{"compound": "orthorhombic MgZnIn4Si2N8", "space_group": "Amm2, No. 38", "method": "r²SCAN", "average electron effective mass [m_0]": 0.19}
{"compound": "RhPd2", "space_group": "I4/mmm", "method": "r²SCAN", "near-Fermi-level density of states (DOS, window half-width ≈ 0.4 eV) [states/eV per atom]": 1.047, "spin polarization near the Fermi level [%]": -30.38, "largest local magnetic moment (spin contribution) [μB]": 1.274}
{"compound": "hexagonal Ca3As2P", "space_group": "P-62m, No. 189", "system": "Li-on-Ca substitution (LiCa) (site 2 of 2), sublattice concentration 1/18", "method": "HSE", "calculated maximum bandgap in the neighbourhood of the Fermi energy [eV]": 0.444, "calculated highest occupied to lowest unoccupied eigenvalue gap [eV]": 0.000}
{"compound": "tetragonal Ba2AgZn4Ge3", "space_group": "P-4m2, No. 115", "system": "neutral Zn vacancy (VZn) (site 2 of 3), 40-site supercell", "method": "r2SCAN+SOC", "near-Fermi-level density of states (DOS, window half-width ≈ 0.4 eV) [states/eV per atom]": 0.334}
{"compound": "(010) orthorhombic TmSeO3Cl surface", "space_group": "Pnma, No. 62", "system": "t_film = 10.3 Å", "method": "GGA-PBEsol", "VBM depth below vacuum [eV]": 6.8}
{"compound": "NaLiTe", "space_group": "P4/nmm", "system": "(100) surface, 13.4 Å film", "method": "GGA-PBEsol", "VBM depth below vacuum [eV]": 4.6}
{"compound": "monoclinic Sr2N2Cl", "space_group": "C2/c, No. 15", "system": "neutral Cl antisite on the N site (ClN), 30-site supercell", "method": "r²SCAN", "mean radial shift ⟨Δr⟩ of the defect's first neighbours (negative if inward) [angstrom]": 0.034, "largest displacement of a host atom [angstrom]": 0.467}
{"compound": "tetragonal CaIr2Ge2", "space_group": "I4/mmm, No. 139", "system": "neutral Ge vacancy (VGe), 25-site supercell", "method": "r²SCAN", "mean radial shift ⟨Δr⟩ of the defect's first neighbours (negative if inward) [angstrom]": -0.059, "largest displacement of a host atom [angstrom]": 0.111}